First-principles data

| Formula | Case | Functional | Remark | Result |
|---|---|---|---|---|
| the reaction Ni(EtCp)* → Ni(cyclo[C(CHCH3)CHCHCHCH])* + H* on Al-terminated NiAl(100) | - | RPBE//rev-vdW-DF2 | this method puts whole depositions too far uphill | Δ_rE for separately adsorbed species 0.21 eV |
| fluorinated (-111) surface of monoclinic HfO2 with 18.3 F atoms per nm² | ligand transfer F* + AlCl3 → Cl* + AlFCl2, which hands Cl to a top Hf atom (originally bonded to 5 F and 3 O), lateral cell area of 1.31 nm² | RPBE//r2SCAN+rVV10 | not checked against measurements; other bonds change too; the starting site has a lower form; the surface is metastable, as it has a lower form | ΔE from the most strongly bound state found to the isolated products 0.47 eV |
| bond scission of adsorbed CH3CH2OH that gives CH2CH2OH* and H* on platinum (111) | - | RPBE//rev-vdW-DF2 | not checked against measurements | Δ_rE for separately adsorbed species 0.20 eV |
| the reaction CH3OH* → CH3O* + H* on Rh(111) precovered with 1.9 acac per nm² | 1.57 nm² cell, acac: acetylacetonate | RPBE//rev-vdW-DF2 | not checked against measurements | Δ_rE for separately adsorbed species 0.22 eV |
| otherwise H-terminated Si(001)-(2×1) | reaction GeCl3* + H* → GeCl2* + HCl(g) (elimination from an adsorbed fragment; the group's Cl leaves with the other site's H) at neighbouring atoms of two dimers in one row (Ge-GeCl3 and Ge-H), periodic cell with a 2.36 nm² cross section | HSE06-D3(BJ)//r2SCAN+rVV10 | not checked against measurements; the path's product lies well above the lowest | reaction energy ΔE with the products at infinite separation 2.41 eV; reaction energy with the products still adsorbed 2.14 eV; ΔE_des (gaseous product) 0.27 eV |
| TiSi2O6 with an amorphous structure | reaction Si-O + NH3 → Si-NH2 + H-O of one molecule with one Si-O bond, attack on Si with 4 O ligands, at one bond of length 1.66 Å selected for a low TS, leaving O attached to 1 Si and 1 Ti at 142° relative to the bond | r2SCAN on r2SCAN+rVV10 geometries | the same calculation in r2SCAN+rVV10 missed its lab check on reaction energies; a learned potential made the glass; other bonds change too; the search is unsure in glasses with a metal; counted from a lower form of the glass | ΔE_rxn (vs. free molecule + empty glass, negative = favourable) 0.01 eV |
| Nb2O5 with an amorphous structure | reaction Nb-O + H2S → Nb-SH + H-O of one molecule with one Nb-O bond, attack on Nb bonded to 6 O, cleaving one typical 1.86 Å bond to O that bridges 2 Nb at 145° | PBE0-D3(BJ) on r2SCAN+rVV10 geometries | the same calculation in r2SCAN+rVV10 missed its lab check on reaction energies; a learned potential made the glass; other bonds change too; the search is unsure in glasses with a metal; the molecule splits at another bond first | ΔE_rxn (vs. free molecule + empty glass, negative = favourable) 0.84 eV |
| the reaction SiH3CH3* → SiH2CH3* + H* on Si-terminated IrSi(011) (axes b < a < c) precovered with 5.1 F per nm² | 1.57 nm² cell | r2SCAN+rVV10//rev-vdW-DF2 | not checked against measurements; it may split as it lands | Δ_rE for separately adsorbed species -1.96 eV |
| CaMgSi2O6 with an amorphous structure | reaction Ca-O + H2 → Ca-H + H-O of one molecule with one Ca-O bond, calcium–oxygen bond of 2.47 Å taken as representative, attacked calcium with 5 O neighbours, leaving oxygen bonded to 1 Si, 2 Mg and 1 Ca at 92°, 97° and 117° to the bond | rev-vdW-DF2 on r2SCAN+rVV10 geometries | the same calculation in r2SCAN+rVV10 missed its lab check on reaction energies; a learned potential made the glass; other bonds change too; the search is unsure in glasses with a metal; includes a lasting rearrangement of the glass | ΔE_rxn (vs. free molecule + empty glass, negative = favourable) 2.36 eV |
| step BH3* + F* → BH2* + HF* on Mo(321) with a preadsorbed F coverage of 10.8 nm⁻² | simulation cell of 1.11 nm² in the surface plane | r2SCAN+rVV10//rev-vdW-DF2 | not checked against measurements; the layer rearranges into a higher form than its reference, and a lower one may exist | Δ_rE for separately adsorbed species 0.84 eV |
| bond cleavage in adsorbed CH3CH2CH2 yielding CH3CHCH2* + H* on the Mo/Si termination of tetragonal MoSi2(110) | - | optB88-vdW//rev-vdW-DF2 | not checked against measurements | Δ_rE for separately adsorbed species 0.09 eV |
| adsorbed N2O → adsorbed N2 + adsorbed O on Ru(0001) bearing 3.1 Me-amd ligands per nm² | 1.59 nm² cell, Me-amd: N,N'-dimethylacetamidinate | rev-vdW-DF2 | not checked against measurements | Δ_rE for separately adsorbed species -2.84 eV |
| CH3CNCH3* → CH3CNCH2* + H*, Al/Cu-terminated θ-CuAl2(101) | - | r2SCAN+rVV10//rev-vdW-DF2 | not checked against measurements | Δ_rE for separately adsorbed species 0.28 eV |
| surface reaction CCHCHCHCHC(ads) + O(ads) → CCHCHCHCC(ads) + OH(ads) on Ir(100) | - | r2SCAN+rVV10//rev-vdW-DF2 | not checked against measurements | Δ_rE for separately adsorbed species -0.50 eV |
| SiOCN (amorphous, 11 at% H, model formula Si40O40N18C10H14) | reaction Si-N + CH3OH → Si-OCH3 + H-N of one molecule with one Si-N bond, one representative 1.74 Å bond, attacked Si coordinated by 2 O and 2 N, leaving N by 3 Si at 107° and 124° to that bond | r2SCAN+rVV10 | this method missed its lab check on reaction energies; the glass is a bond-switching model | ΔE_rxn (vs. free molecule + empty glass, negative = favourable) 0.97 eV |
| reaction Ru(tmm)* → Ru* + tmm* on Al/Ru-terminated RuAl(110) | tmm: trimethylenemethane | r2SCAN+rVV10//rev-vdW-DF2 | this method puts whole depositions too far uphill; the slab's lower magnetic state isn't used | Δ_rE for separately adsorbed species 0.48 eV |
| GeSe with an amorphous structure | reaction Ge-Ge + CH3OH → Ge-OCH3 + H-Ge of one molecule with one Ge-Ge bond, average of 3 typical bonds | r2SCAN on r2SCAN+rVV10 geometries | the same calculation in r2SCAN+rVV10 missed its lab check on reaction energies; a learned potential made the glass; many such bonds gave no path; at some sites the attacked bond doesn't fully break; at some sites it includes a lasting rearrangement of the glass | ΔE_rxn (vs. free molecule + empty glass, negative = favourable) 1.53 eV |
| reaction Mo(C6H6)2* → Mo(cyclo[CCHCHCHCHCH])(C6H6)* + H* on Si-terminated Mo5Si3(110) | - | RPBE//rev-vdW-DF2 | this method puts whole depositions too far uphill | Δ_rE for separately adsorbed species -1.09 eV |
| the reaction Hf(CH3O)(MeCp)2(NH)* → Hf(CH3O)(MeCp)2* + NH* on Hf/N-terminated HfN(100) | - | rev-vdW-DF2 | this method puts whole depositions too far uphill | Δ_rE for separately adsorbed species 1.09 eV |
| decomposition of ScBr3* to ScBr2* and Br* on the Sc/Si-terminated (010) surface of ScSi indexed with c < a < b | - | RPBE//rev-vdW-DF2 | this method puts whole depositions too far uphill | Δ_rE for separately adsorbed species 0.36 eV |
| dissociation of adsorbed cyclo[C(CH3)(SiI3)CHCHCHCH] into adsorbed MeCp and adsorbed SiI3 on Si-terminated ZrSi2(021), with axes c < a < b | - | optB88-vdW//rev-vdW-DF2 | not checked against measurements | Δ_rE for separately adsorbed species -1.26 eV |
| Ge(001)-(2×1) with no spectator adsorbates around the reaction site | reaction GeH2* → GeH* + H* (decomposition of an adsorbed fragment; the group's H moves to a surface Ge atom that is bonded to its site) bridging neighbouring atoms of two dimers in one row (Ge and Ge), 2.56 nm² slab cell | RPBE//r2SCAN+rVV10 | not checked against measurements; other bonds change too; the surface rearranged as it relaxed | reaction energy (ΔE_rxn) -0.34 eV |
| SiH3SiH2SiH2* → SiH3SiH2* + SiH2* on the Si-terminated HfSi(210) surface (b < c < a) | - | r2SCAN+rVV10//rev-vdW-DF2 | not checked against measurements; an adsorbate has partly split | Δ_rE for separately adsorbed species -0.34 eV |
| the reaction AlCpCl* → Al(Cp)* + Cl* on Al-terminated Ni2Al3(10-11) | - | optB88-vdW//rev-vdW-DF2 | this method puts whole depositions too far uphill | Δ_rE for separately adsorbed species -0.14 eV |